When Rb9BaCu2Sb4 in P1 (middle pair) is calculated with hybrid DFT (HSE06) (remark: doubtful: it includes the strain energy of another functional's geometry), the E(pair) − E(isolated defects) is -0.901 eV.
When the (11-20) surface of Fe3Co2Ni in P3m1 (3.7 Å film) is calculated with HISS (remark: not the ground state), the magnetic moment per atom is 2.3 Bohr magnetons per atom.